First-principles data

Within HSE06, MnNF (Pmn21) (at 4 GPa) is found to have a calculated bandgap of 1.28 eV.

Within r²SCAN+rVV10, Sc2TiBiO6 (R3) is found to have a maximum spin magnetic moment on a single atom of 0.362 μB.

TiTaPt2AlCu3 (Pmm2) (-2% biaxial strain parallel to (001)) was studied in OFR2, where its density of states N(E) averaged over approximately EF ± 0.2 eV equals 0.621 states/eV per atom.

Ca3LaNP2 (Immm) was studied in MACE-MPA-0+D3(BJ) (machine-learned potential), where its bulk modulus B equals 64 GPa.

HfPtTe4 (P2/m) was studied in r²SCAN+D3(BJ), where its density of states N(E) averaged over approximately EF ± 0.2 eV equals 0.258 states/eV per atom.

Within PBEsol, double perovskite Cs2NaYBr6 is found to have a calculated direct band gap of 4.167 eV.

Within SevenNet-l3i5 (machine-learned potential), TiNi2 (Immm) (remark: doubtful: it relaxed to a cell whose proportions differ from the given one's by over 8%) is found to have a Hill shear modulus of 49.44 GPa, an isotropic Young's modulus in the Voigt–Reuss–Hill (VRH) scheme of 137.3 GPa and a Hill-averaged Poisson ratio of 0.388.

ordered W0.6Mo0.4N (Cm) (-0.5% biaxial strain parallel to (001)) was studied in r2SCAN, where its density of states N(E) averaged over approximately EF ± 0.2 eV equals 0.512 states/eV per atom, its strain energy per atom equals 1.122 meV/atom and its average in-plane stress (tensile positive) equals -3.336 GPa.